Simulation summary

According to G0W0@ωB97X-D3(BJ)//ωB97X-D3(BJ), gaseous ZnH(NEtMe) (name: (ethylmethylamido)hydridozinc) (remark: not checked against measurements) has an ionisation energy of occupied level 2, counted from the highest, degenerate levels grouped of 10.8 eV, an ionisation energy of occupied level 3, counted from the highest, degenerate levels grouped of 12.0 eV, an ionisation energy of occupied level 4, counted from the highest, degenerate levels grouped of 12.5 eV, an ionisation energy of occupied level 5, counted from the highest, degenerate levels grouped of 12.7 eV, an ionisation energy of occupied level 6, counted from the highest, degenerate levels grouped of 13.4 eV and an ionisation energy of occupied level 7, counted from the highest, degenerate levels grouped of 14.3 eV.
At the G0W0@ωB97X-D3(BJ)//ωB97X-D3(BJ) level, gaseous InMe3(thf) (name: trimethyl(tetrahydrofuran)indium) (remark: not checked against measurements) shows an ionisation energy of occupied level 2, counted from the highest, degenerate levels grouped of 10.8 eV, an ionisation energy of occupied level 3, counted from the highest, degenerate levels grouped of 11.8 eV, an ionisation energy of occupied level 4, counted from the highest, degenerate levels grouped of 12.5 eV, an ionisation energy of occupied level 5, counted from the highest, degenerate levels grouped of 12.8 eV, an ionisation energy of occupied level 6, counted from the highest, degenerate levels grouped of 13.0 eV and an ionisation energy of occupied level 7, counted from the highest, degenerate levels grouped of 13.2 eV.
At the G0W0@ωB97X-D3(BJ)//ωB97X-D3(BJ) level, gaseous ZnMe(nPr) (name: methyl(propyl)zinc) (remark: not checked against measurements) shows an ionisation energy of occupied level 2, counted from the highest, degenerate levels grouped of 11.0 eV, an ionisation energy of occupied level 3, counted from the highest, degenerate levels grouped of 11.9 eV, an ionisation energy of occupied level 4, counted from the highest, degenerate levels grouped of 11.9 eV, an ionisation energy of occupied level 5, counted from the highest, degenerate levels grouped of 12.8 eV, an ionisation energy of occupied level 6, counted from the highest, degenerate levels grouped of 13.4 eV and an ionisation energy of occupied level 7, counted from the highest, degenerate levels grouped of 13.7 eV.
At the G0W0@ωB97X-D3(BJ)//ωB97X-D3(BJ) level, gaseous SbCl2(OSiMe3) (name: dichloro(trimethylsiloxo)antimony) (remark: not checked against measurements) shows an ionisation energy of occupied level 2, counted from the highest, degenerate levels grouped of 10.7 eV, an ionisation energy of occupied level 3, counted from the highest, degenerate levels grouped of 11.5 eV, an ionisation energy of occupied level 4, counted from the highest, degenerate levels grouped of 11.7 eV, an ionisation energy of occupied level 5, counted from the highest, degenerate levels grouped of 11.9 eV, an ionisation energy of occupied level 6, counted from the highest, degenerate levels grouped of 12.4 eV and an ionisation energy of occupied level 7, counted from the highest, degenerate levels grouped of 12.4 eV.
According to G0W0@ωB97X-D3(BJ)//ωB97X-D3(BJ), gaseous Mg(NHMe)2 (name: bis(methylamido)magnesium) (remark: not checked against measurements) has an ionisation energy of occupied level 2, counted from the highest, degenerate levels grouped of 11.0 eV, an ionisation energy of occupied level 3, counted from the highest, degenerate levels grouped of 11.7 eV, an ionisation energy of occupied level 4, counted from the highest, degenerate levels grouped of 13.6 eV, an ionisation energy of occupied level 5, counted from the highest, degenerate levels grouped of 13.7 eV, an ionisation energy of occupied level 6, counted from the highest, degenerate levels grouped of 14.2 eV and an ionisation energy of occupied level 7, counted from the highest, degenerate levels grouped of 15.3 eV.
According to G0W0@ωB97X-D3(BJ)//ωB97X-D3(BJ), gaseous CaS (name: calcium monosulfide) (remark: not checked against measurements) has an ionisation energy of occupied level 2, counted from the highest, degenerate levels grouped of 6.9 eV and an ionisation energy of occupied level 3, counted from the highest, degenerate levels grouped of 16.6 eV.
At the G0W0@ωB97X-D3(BJ)//ωB97X-D3(BJ) level, gaseous Mg(tBu)Cl (name: (tert-butyl)chloromagnesium) (remark: not checked against measurements) shows an ionisation energy of occupied level 2, counted from the highest, degenerate levels grouped of 11.3 eV, an ionisation energy of occupied level 3, counted from the highest, degenerate levels grouped of 11.7 eV, an ionisation energy of occupied level 4, counted from the highest, degenerate levels grouped of 12.4 eV, an ionisation energy of occupied level 5, counted from the highest, degenerate levels grouped of 13.2 eV, an ionisation energy of occupied level 6, counted from the highest, degenerate levels grouped of 13.6 eV and an ionisation energy of occupied level 7, counted from the highest, degenerate levels grouped of 15.0 eV.
According to G0W0@ωB97X-D3(BJ)//ωB97X-D3(BJ), gaseous ZnCpCl (name: chloro(cyclopentadienyl)zinc) (remark: not checked against measurements) has an ionisation energy of occupied level 2, counted from the highest, degenerate levels grouped of 11.1 eV, an ionisation energy of occupied level 3, counted from the highest, degenerate levels grouped of 12.2 eV, an ionisation energy of occupied level 4, counted from the highest, degenerate levels grouped of 13.7 eV, an ionisation energy of occupied level 5, counted from the highest, degenerate levels grouped of 14.3 eV, an ionisation energy of occupied level 6, counted from the highest, degenerate levels grouped of 14.5 eV and an ionisation energy of occupied level 7, counted from the highest, degenerate levels grouped of 17.1 eV.
At the G0W0@ωB97X-D3(BJ)//ωB97X-D3(BJ) level, gaseous AlH3(py) (name: trihydrido(pyridine)aluminium) (remark: not checked against measurements) shows an ionisation energy of occupied level 2, counted from the highest, degenerate levels grouped of 10.0 eV, an ionisation energy of occupied level 3, counted from the highest, degenerate levels grouped of 10.8 eV, an ionisation energy of occupied level 4, counted from the highest, degenerate levels grouped of 11.7 eV, an ionisation energy of occupied level 5, counted from the highest, degenerate levels grouped of 11.8 eV, an ionisation energy of occupied level 6, counted from the highest, degenerate levels grouped of 13.6 eV and an ionisation energy of occupied level 7, counted from the highest, degenerate levels grouped of 14.1 eV.
At the G0W0@ωB97X-D3(BJ)//ωB97X-D3(BJ) level, gaseous Zn(NHMe)2 (name: bis(methylamido)zinc) (remark: not checked against measurements) shows an ionisation energy of occupied level 2, counted from the highest, degenerate levels grouped of 11.5 eV, an ionisation energy of occupied level 3, counted from the highest, degenerate levels grouped of 12.0 eV, an ionisation energy of occupied level 4, counted from the highest, degenerate levels grouped of 13.9 eV, an ionisation energy of occupied level 5, counted from the highest, degenerate levels grouped of 13.9 eV, an ionisation energy of occupied level 6, counted from the highest, degenerate levels grouped of 14.4 eV and an ionisation energy of occupied level 7, counted from the highest, degenerate levels grouped of 15.2 eV.
At the G0W0@ωB97X-D3(BJ)//ωB97X-D3(BJ) level, gaseous SnClBr (name: bromochlorotin) (remark: not checked against measurements) shows an ionisation energy of occupied level 2, counted from the highest, degenerate levels grouped of 10.8 eV, an ionisation energy of occupied level 3, counted from the highest, degenerate levels grouped of 11.9 eV, an ionisation energy of occupied level 4, counted from the highest, degenerate levels grouped of 12.5 eV, an ionisation energy of occupied level 5, counted from the highest, degenerate levels grouped of 15.8 eV, an ionisation energy of occupied level 6, counted from the highest, degenerate levels grouped of 23.7 eV and an ionisation energy of occupied level 7, counted from the highest, degenerate levels grouped of 24.6 eV.
According to G0W0@ωB97X-D3(BJ)//ωB97X-D3(BJ), gaseous SnMe3I (name: iodotrimethyltin) (remark: not checked against measurements) has an ionisation energy of occupied level 2, counted from the highest, degenerate levels grouped of 10.5 eV, an ionisation energy of occupied level 3, counted from the highest, degenerate levels grouped of 10.8 eV, an ionisation energy of occupied level 4, counted from the highest, degenerate levels grouped of 14.2 eV, an ionisation energy of occupied level 5, counted from the highest, degenerate levels grouped of 14.5 eV, an ionisation energy of occupied level 6, counted from the highest, degenerate levels grouped of 15.3 eV and an ionisation energy of occupied level 7, counted from the highest, degenerate levels grouped of 20.5 eV.
According to G0W0@ωB97X-D3(BJ)//ωB97X-D3(BJ), gaseous Ga(C5Me5) (name: (pentamethylcyclopentadienyl)gallium) (remark: not checked against measurements) has an ionisation energy of occupied level 2, counted from the highest, degenerate levels grouped of 8.3 eV, an ionisation energy of occupied level 3, counted from the highest, degenerate levels grouped of 11.6 eV, an ionisation energy of occupied level 4, counted from the highest, degenerate levels grouped of 12.5 eV, an ionisation energy of occupied level 5, counted from the highest, degenerate levels grouped of 12.7 eV, an ionisation energy of occupied level 6, counted from the highest, degenerate levels grouped of 13.3 eV and an ionisation energy of occupied level 7, counted from the highest, degenerate levels grouped of 13.9 eV.
At the G0W0@ωB97X-D3(BJ)//ωB97X-D3(BJ) level, gaseous AlCl3(NHMe2) (name: trichloro(dimethylamine)aluminium) (remark: not checked against measurements) shows an ionisation energy of occupied level 2, counted from the highest, degenerate levels grouped of 11.5 eV, an ionisation energy of occupied level 3, counted from the highest, degenerate levels grouped of 11.8 eV, an ionisation energy of occupied level 4, counted from the highest, degenerate levels grouped of 11.8 eV, an ionisation energy of occupied level 5, counted from the highest, degenerate levels grouped of 13.0 eV, an ionisation energy of occupied level 6, counted from the highest, degenerate levels grouped of 13.0 eV and an ionisation energy of occupied level 7, counted from the highest, degenerate levels grouped of 14.7 eV.
At the G0W0@ωB97X-D3(BJ)//ωB97X-D3(BJ) level, gaseous In(hmds) (name: (bis(trimethylsilyl)amido)indium) (remark: not checked against measurements) shows an ionisation energy of occupied level 2, counted from the highest, degenerate levels grouped of 8.6 eV, an ionisation energy of occupied level 3, counted from the highest, degenerate levels grouped of 10.5 eV, an ionisation energy of occupied level 4, counted from the highest, degenerate levels grouped of 10.6 eV, an ionisation energy of occupied level 5, counted from the highest, degenerate levels grouped of 11.2 eV, an ionisation energy of occupied level 6, counted from the highest, degenerate levels grouped of 11.5 eV and an ionisation energy of occupied level 7, counted from the highest, degenerate levels grouped of 12.3 eV.
At the G0W0@ωB97X-D3(BJ)//ωB97X-D3(BJ) level, gaseous GaMe2(OiPr) (name: isopropoxodimethylgallium) (remark: not checked against measurements) shows an ionisation energy of occupied level 2, counted from the highest, degenerate levels grouped of 9.8 eV, an ionisation energy of occupied level 3, counted from the highest, degenerate levels grouped of 10.4 eV, an ionisation energy of occupied level 4, counted from the highest, degenerate levels grouped of 12.2 eV, an ionisation energy of occupied level 5, counted from the highest, degenerate levels grouped of 12.5 eV, an ionisation energy of occupied level 6, counted from the highest, degenerate levels grouped of 12.8 eV and an ionisation energy of occupied level 7, counted from the highest, degenerate levels grouped of 13.6 eV.
At the G0W0@ωB97X-D3(BJ)//ωB97X-D3(BJ) level, gaseous Mg(NH2)(OiPr) (name: amido(isopropoxo)magnesium) (remark: not checked against measurements) shows an ionisation energy of occupied level 2, counted from the highest, degenerate levels grouped of 9.6 eV, an ionisation energy of occupied level 3, counted from the highest, degenerate levels grouped of 12.5 eV, an ionisation energy of occupied level 4, counted from the highest, degenerate levels grouped of 12.5 eV, an ionisation energy of occupied level 5, counted from the highest, degenerate levels grouped of 13.3 eV, an ionisation energy of occupied level 6, counted from the highest, degenerate levels grouped of 13.5 eV and an ionisation energy of occupied level 7, counted from the highest, degenerate levels grouped of 14.4 eV.
At the G0W0@ωB97X-D3(BJ)//ωB97X-D3(BJ) level, gaseous SbClBr2 (name: dibromochloroantimony) (remark: not checked against measurements) shows an ionisation energy of occupied level 2, counted from the highest, degenerate levels grouped of 10.7 eV, an ionisation energy of occupied level 3, counted from the highest, degenerate levels grouped of 11.1 eV, an ionisation energy of occupied level 4, counted from the highest, degenerate levels grouped of 11.7 eV, an ionisation energy of occupied level 5, counted from the highest, degenerate levels grouped of 12.0 eV, an ionisation energy of occupied level 6, counted from the highest, degenerate levels grouped of 12.9 eV and an ionisation energy of occupied level 7, counted from the highest, degenerate levels grouped of 13.4 eV.
According to G0W0@ωB97X-D3(BJ)//ωB97X-D3(BJ), gaseous GaBr3(OMe2) (name: tribromo(dimethyl ether)gallium) (remark: not checked against measurements) has an ionisation energy of occupied level 2, counted from the highest, degenerate levels grouped of 10.5 eV, an ionisation energy of occupied level 3, counted from the highest, degenerate levels grouped of 10.7 eV, an ionisation energy of occupied level 4, counted from the highest, degenerate levels grouped of 11.0 eV, an ionisation energy of occupied level 5, counted from the highest, degenerate levels grouped of 11.9 eV, an ionisation energy of occupied level 6, counted from the highest, degenerate levels grouped of 12.0 eV and an ionisation energy of occupied level 7, counted from the highest, degenerate levels grouped of 12.6 eV.
At the G0W0@ωB97X-D3(BJ)//ωB97X-D3(BJ) level, gaseous AlH2(vinyl) (name: dihydrido(vinyl)aluminium) (remark: not checked against measurements) shows an ionisation energy of occupied level 2, counted from the highest, degenerate levels grouped of 10.8 eV, an ionisation energy of occupied level 3, counted from the highest, degenerate levels grouped of 11.3 eV, an ionisation energy of occupied level 4, counted from the highest, degenerate levels grouped of 13.6 eV, an ionisation energy of occupied level 5, counted from the highest, degenerate levels grouped of 14.6 eV, an ionisation energy of occupied level 6, counted from the highest, degenerate levels grouped of 16.0 eV and an ionisation energy of occupied level 7, counted from the highest, degenerate levels grouped of 19.0 eV.
According to G0W0@ωB97X-D3(BJ)//ωB97X-D3(BJ), gaseous AlMe2(OCH2CF3) (name: dimethyl(2,2,2-trifluoroethoxo)aluminium) (remark: not checked against measurements) has an ionisation energy of occupied level 2, counted from the highest, degenerate levels grouped of 11.4 eV, an ionisation energy of occupied level 3, counted from the highest, degenerate levels grouped of 11.5 eV, an ionisation energy of occupied level 4, counted from the highest, degenerate levels grouped of 12.7 eV, an ionisation energy of occupied level 5, counted from the highest, degenerate levels grouped of 14.0 eV, an ionisation energy of occupied level 6, counted from the highest, degenerate levels grouped of 14.2 eV and an ionisation energy of occupied level 7, counted from the highest, degenerate levels grouped of 14.7 eV.
At the G0W0@ωB97X-D3(BJ)//ωB97X-D3(BJ) level, gaseous MgMe(OH) (name: hydroxo(methyl)magnesium) (remark: not checked against measurements) shows an ionisation energy of occupied level 2, counted from the highest, degenerate levels grouped of 10.8 eV, an ionisation energy of occupied level 3, counted from the highest, degenerate levels grouped of 13.4 eV, an ionisation energy of occupied level 4, counted from the highest, degenerate levels grouped of 16.0 eV, an ionisation energy of occupied level 5, counted from the highest, degenerate levels grouped of 21.3 eV and an ionisation energy of occupied level 6, counted from the highest, degenerate levels grouped of 29.2 eV.
At the G0W0@ωB97X-D3(BJ)//ωB97X-D3(BJ) level, gaseous InMe3(OMe2) (name: (dimethyl ether)trimethylindium) (remark: not checked against measurements) shows an ionisation energy of occupied level 2, counted from the highest, degenerate levels grouped of 11.1 eV, an ionisation energy of occupied level 3, counted from the highest, degenerate levels grouped of 12.1 eV, an ionisation energy of occupied level 4, counted from the highest, degenerate levels grouped of 13.1 eV, an ionisation energy of occupied level 5, counted from the highest, degenerate levels grouped of 13.5 eV, an ionisation energy of occupied level 6, counted from the highest, degenerate levels grouped of 14.4 eV and an ionisation energy of occupied level 7, counted from the highest, degenerate levels grouped of 15.0 eV.
According to G0W0@ωB97X-D3(BJ)//ωB97X-D3(BJ), gaseous SbF3 (name: antimony trifluoride) (remark: not checked against measurements) has an ionisation energy of occupied level 2, counted from the highest, degenerate levels grouped of 14.9 eV, an ionisation energy of occupied level 3, counted from the highest, degenerate levels grouped of 15.5 eV, an ionisation energy of occupied level 4, counted from the highest, degenerate levels grouped of 16.2 eV, an ionisation energy of occupied level 5, counted from the highest, degenerate levels grouped of 16.7 eV, an ionisation energy of occupied level 6, counted from the highest, degenerate levels grouped of 20.2 eV and an ionisation energy of occupied level 7, counted from the highest, degenerate levels grouped of 36.5 eV.